DFT results

4H-CSi, -3.6% (0001) biaxial strain, out-of-plane dimension fixed | GW (G0W0 from PBE) | calculated band gap Eg 2.9 eV; vs observed: unstrained CSi (4H, P63mc): band gap 3.26 eV (below 5 K)
N2TiZr (space group #166), (0001) plane strained biaxially by +2% | r2SCAN | electronic DOS in a window of about ±0.2 eV centered on the Fermi energy 0.393 states/eV per atom